{"formula": "clean (0001) facet of Ru", "case": "reaction [CH3O3S]* + Hf(NMe2)4 → NMe2* + [CH3O3S]Hf(NMe2)3* (Hf(NMe2)4 = tetrakis(dimethylamido)hafnium) at a full inhibitor layer of methanesulfonic acid (bound by MeSO3H → CH3SO3* + ½ H2; 5.7 per nm²), less one molecule per cell,, 1.57 nm² periodic slab model", "xc": "r2SCAN+rVV10", "QTAIM charge of the reacting Ru atom at the transition state [e]": 0.11, "QTAIM charge of the reacting O atom at the transition state [e]": -1.43, "QTAIM charge of the reacting Hf atom at the transition state [e]": 2.58, "QTAIM charge of the reacting N atom at the transition state [e]": -1.10}